Compound, Symmetry, Case, Theory, Result
PbZnTiO4, No. 107, -, rev-vdW-DF2, mass density 6.782 g/cm^3; ⟨d_NN⟩ 2.089 Å; cell parameter a 3.673 Å; c-axis lattice parameter 13.95 Å; average distance from the Zn site to its 4 nearest neighbors 1.944 Å
Cs2NaAlCl6, Fm-3m, -1% biaxial strain in the (001) plane, PBE+D3(BJ), average volume per atom 27 Å3/atom